DFT results

When the scandium platinum silicide Sc2PtSi2 (C2/m) is calculated with r²SCAN, the hydrostatic bulk modulus is 126 GPa.